DFT results

wurtzite ZnO (P6$_3$mc), substitutional vanadium impurity at the Zn site, total spin moment of 1 μB in the +2 charge state and 2 μB in the +1 charge state by HSE06 -> mass-weighted atomic displacement between the relaxed +2 and +1 charge states 1.65 amu^½ Å, ΔR$_{max}$ between charge states +2 and +1 0.12 Å